First-principles data

RbKZrO3 (C2/c) / r2SCAN shifted to the HSE06 gap / refractive index at 589 nm (along a): 1.71 / refractive index at 589 nm (perpendicular to the ab plane): 1.77 / refractive index at 589 nm (along b): 1.79
CaLaCuTe2Se (Cmcm) / r2SCAN+rVV10 shifted to the HSE06 gap / refractive index at 589 nm (along a): 3.41 / refractive index at 589 nm (along b): 3.53 / refractive index at 589 nm (along c): 3.38
K2ZrGe2O7 (C2/c) / r2SCAN shifted to the HSE06 gap / refractive index at 589 nm (perpendicular to the ab plane): 1.74 / refractive index at 589 nm (along a): 1.78 / refractive index at 589 nm (along b): 1.80
CsNa2TaO4 (I-42m) / r2SCAN shifted to the HSE06 gap / refractive index at 589 nm (across c): 1.72 / refractive index at 589 nm (along c): 1.73
C18H12N6NiS4 (P-1) / r2SCAN+rVV10 shifted to the HSE06 gap / refractive index at 589 nm (at 36° from b): 1.96 / refractive index at 589 nm (at 29° from c): 2.39 / refractive index at 589 nm (at 33° from a): 3.02
Ti(HPO3)2 (P-3) / r2SCAN+U+rVV10 shifted to the HSE06 gap / refractive index at 589 nm (across c): 1.89 / refractive index at 589 nm (along c): 1.79
LaPtSbO6 (P312) / r2SCAN shifted to the HSE06 gap / refractive index at 589 nm (across c): 2.15 / refractive index at 589 nm (along c): 2.04
LiGeNbO5 (Pnma) / r2SCAN shifted to the HSE06 gap / refractive index at 589 nm (along a): 1.99 / refractive index at 589 nm (along b): 1.91 / refractive index at 589 nm (along c): 1.93
C15H10O2 (P-1) / r2SCAN+rVV10 shifted to the HSE06 gap / refractive index at 589 nm (at 42° from c): 1.53 / refractive index at 589 nm (at 32° from a): 2.06 / refractive index at 589 nm (at 50° from c): 2.80
MnH2F6 (C2/c) / r2SCAN+U+rVV10 shifted to the HSE06 gap / refractive index at 589 nm (at 38° from a): 1.54 / refractive index at 589 nm (along b): 1.60 / refractive index at 589 nm (at 30° from c): 1.63
NaLa2AlS5 (Cmc21) / r2SCAN shifted to the HSE06 gap / refractive index at 589 nm (along a): 2.58 / refractive index at 589 nm (along b): 2.53 / refractive index at 589 nm (along c): 2.55
Mn2IBr3 (P-3m1) / r2SCAN+U+rVV10 shifted to the HSE06 gap / refractive index at 589 nm (across c): 2.08 / refractive index at 589 nm (along c): 2.04
Li3PaS4 (P2/c) / r2SCAN shifted to the HSE06 gap / refractive index at 589 nm (along a): 2.53 / refractive index at 589 nm (along b): 2.63 / refractive index at 589 nm (perpendicular to the ab plane): 2.66
Ni(SeO3)2 (P21/c) / r2SCAN+U shifted to the HSE06 gap / refractive index at 589 nm (at 24° from c): 2.60 / refractive index at 589 nm (along b): 2.62 / refractive index at 589 nm (at 11° from a): 2.87
Cs3InP2 (P-1) / r2SCAN+rVV10 shifted to the HSE06 gap / refractive index at 589 nm (at 53° from b): 2.79 / refractive index at 589 nm (at 39° from b): 2.99 / refractive index at 589 nm (at 36° from a): 3.19
Fr2MnPo2 (Ibam) / r2SCAN+rVV10 shifted to the HSE06 gap / refractive index at 589 nm (along a): 2.54 / refractive index at 589 nm (along b): 2.55 / refractive index at 589 nm (along c): 2.72